{"compound": "Cu-Ag-Sn compound Cu4AgSn", "space_group": "F-43m, No. 216", "method": "DFT-r2SCAN", "V/N [Å^3/atom]": 14.2}